First-principles data

formula, space group, system, theory, atomic volume [Å³ per atom]
Cd1 Mg1 S2, "P3m1, No. 156", [0001] axis strained uniaxially by +3%, PET-OMAD-S+D3(BJ) (machine-learned potential), 23.2